Simulation summary

With PBEsol, we obtain for VRuF6 (R-3) an E_f of -2.2 eV per atom.